Compound & Symmetry & System & Method & net magnetic moment of the simulation cell (spin only) [μB] & Highest spin magnetic moment among all atomic sites [μB] \\
\hline
magnesium nickel oxide (Mg$_6$NiO$_8$) & Fm-3m, cubic & neutral Mg$_{i}$ center, periodic cell with 30 atoms & r2SCAN & 2 & 0.909 \\